LAK on r²SCAN geometries run on amorphous InGaZnO4 of low density (5.24 g/cm³), Zn atom (neighbours O at 1.94 and 2.00 Å; H at 1.55 Å; nearest metal In at 2.93 Å; 1.55 Å from the defect) at an O vacancy holding one H (charge 0; as H on metal; the missing O was bonded to 1 In, 1 Ga and 1 Zn; nearest metals Zn at 2.1 Å, Ga at 2.2 Å, In at 2.3 Å, Zn at 2.8 Å and In at 3.0 Å) (remark: not checked against measurements; a learned potential made the glass; the isotropic part lacks core polarization; this form is never the stable one in HSE06) finished: zinc-67 isotropic hyperfine constant = -17.0 MHz, zinc-67 principal hyperfine parameter A of smallest magnitude = -13.3 MHz, ⁶⁷Zn hyperfine principal value (intermediate in magnitude) = -18.0 MHz, ⁶⁷Zn HFC tensor principal value of greatest magnitude = -19.8 MHz
r²SCAN run on amorphous gallium zinc oxide with an atomic Ga:Zn ratio of 1:1, Zn atom (neighbours O at 1.93, 1.95, 1.98 and 2.11 Å; H at 2.21 Å; nearest metal Ga at 2.98 Å; 2.21 Å from the defect) at interstitial H (charge 0; as H on metal; nearest metals Zn at 1.8 Å, Zn at 1.9 Å, Zn at 2.2 Å, Zn at 2.6 Å and Zn at 2.8 Å) (remark: a learned potential made the glass; the structure isn't a minimum in HSE06; the isotropic part lacks core polarization; this form is never the stable one in HSE06) finished: zinc-67 isotropic hyperfine constant = -16.5 MHz, zinc-67 principal hyperfine parameter A of smallest magnitude = -13.4 MHz, ⁶⁷Zn hyperfine principal value (intermediate in magnitude) = -17.1 MHz, ⁶⁷Zn HFC tensor principal value of greatest magnitude = -18.9 MHz
r²SCAN run on amorphous gallium zinc oxide with an atomic Ga:Zn ratio of 1:5, Zn atom (neighbours O at 1.91, 1.95 and 2.06 Å; nearest metal Zn at 2.55 Å; 2.67 Å from the defect) with the most spin in its sphere at an O vacancy holding one H (charge 0; as H on metal; the missing O was bonded to 1 Ga and 2 Zn; nearest metals Ga at 1.6 Å, Zn at 2.1 Å, Zn at 2.9 Å, Zn at 3.1 Å and Zn at 3.5 Å) (remark: not checked against measurements; a learned potential made the glass; the isotropic part lacks core polarization; this form is never the stable one in HSE06) finished: zinc-67 isotropic hyperfine constant = 331 MHz, zinc-67 principal hyperfine parameter A of smallest magnitude = 318 MHz, ⁶⁷Zn hyperfine principal value (intermediate in magnitude) = 320 MHz, ⁶⁷Zn HFC tensor principal value of greatest magnitude = 355 MHz